Ge2SeS (space group Pmc21) by r2SCAN+rVV10 => static dielectric constant 19